- the gas-phase dissociation IrI⁺ → Ir⁺ + I: ωB97M-V//ωB97X-D3(BJ) (remark: not checked against measurements; includes a large, rough spin-orbit shift; a ground state's spin is unsure; the ion may have a lower form) ΔE of dissociation at 0 K 2.79 eV
- product complex (PC) for the ligand exchange Ga(C₂H₅)₃(g) + AlH₃(g) → GaH(C₂H₅)₂(g) + AlH₂(C₂H₅)(g), singlet spin state: PW6B95-D3(BJ)//ωB97X-D3(BJ) (remark: not checked against measurements) H(298 K) − ΣH(free reactants, 298 K) -140.2 kJ/mol
- CsCl-type ScCu: RPBE + Boltzmann transport (remark: the same calculation in r2SCAN missed its lab check) phonon-limited electrical resistivity at 295 K 19.3 micro-ohm cm, phonon-limited electrical resistivity at 373 K 24.6 micro-ohm cm, phonon-limited electrical resistivity at 673 K 45.0 micro-ohm cm
- bare W(100), one impact of a neutral 8 eV He atom, incident along the normal, on a line that passes 0.35 Å from W 1.5 Å below the top and 1.87 Å from W 3.1 Å below the top, slab at 0 K, depths below the host's highest atom, negative above it: r²SCAN molecular dynamics (remark: one trajectory, not a mean) change in potential energy ΔU at t = 22.7 fs 5.25 eV, change in potential energy ΔU at t = 28.2 fs 4.97 eV, change in potential energy ΔU at t = 32.8 fs 1.77 eV, change in potential energy ΔU at t = 36.6 fs 0.88 eV, change in potential energy ΔU at t = 43.8 fs 0.37 eV, change in potential energy ΔU at t = 47.3 fs 0.36 eV
- a 5-atom Pt cluster on monolayer h-BN, lowest form found, unreacted with the surface: PBEsol (remark: the same calculation in r2SCAN+rVV10 missed its lab check) Eb/n relative to isolated adatoms (positive = attractive) 1.80 eV, reaction energy for cluster(N) → cluster(N−1) + isolated adatom, all adsorbed 2.21 eV, E_f/atom, referenced to the bulk metal 2.52 eV, E_3 + E_2 − EN (adsorbed clusters, N the total number of atoms) 3.53 eV
- Ge in place of one Ni atom 0.7 Å below the Si-terminated NiSi2(111) surface, Ge relaxes off the site: BEEF-vdW on rescaled rev-vdW-DF2 geometries (remark: the same calculation in rev-vdW-DF2 missed its lab check on pure metals) Ge-for-Ni substitutional energy E_subst (reference states: pure solid Ge, pure ferromagnetic solid Ni) 1.63 eV, segregation energy relative to the equivalent site 3.8 Å below the surface (negative if this site is favored) -2.10 eV
- elementary step *RhO(Me-amd) → *Rh(Me-amd) + *O over Rh(111), Me-amd: N,N'-dimethylacetamidinate: r²SCAN+rVV10//rev-vdW-DF2 (remark: this method puts whole depositions too far uphill; the slab's lower magnetic state isn't used) energy of reaction with all species adsorbed separately 0.16 eV
- CH₃CHCH₂* dissociation to CH₃CHCH* + H* on Si-terminated IrSi(011) (cell axes ordered b < a < c): r²SCAN+rVV10//rev-vdW-DF2 (remark: not checked against measurements) energy of reaction with all species adsorbed separately 0.04 eV
- monoclinic gallium oxide, substitutional Cl on the O site next to substitutional C on the O site, most stable geometry for each charge state: DD-r²SCAN (remark: not checked against measurements) minimum principal component of the elastic dipole tensor, charge state -1, Fermi level at the valence band maximum (positive for expansion) 24.2 eV, middle principal elastic dipole moment at charge -1, Fermi level at VBM (sign convention: positive expands the crystal) 24.6 eV, highest elastic dipole principal value for the defect with charge -1, Fermi level at the top of the valence band (expansion positive) 25.1 eV
- single Ru adatom on the Co(0001) surface: RPBE (remark: the same calculation in r2SCAN+rVV10 missed its lab check on barriers) Ea for hopping along the fast-diffusion direction 0.117 eV
- gas-phase dissociative electron attachment e⁻ + Mo(O)Et → MoO + C2H5⁻: ωB97M-V//ωB97X-D3(BJ) (remark: not checked against measurements) reaction threshold energy from thermochemistry at 0 K 2.95 eV
- SiHCl3 adsorbed on Ru(0001): rev-vdW-DF2 (remark: some starts fell apart, so it may be short-lived) shortest Cl–Ru bond length between adsorbate and surface 2.68 Å, d(Cl–Si) in the adsorbate 2.06 Å, d(Si–H) in the adsorbate 1.48 Å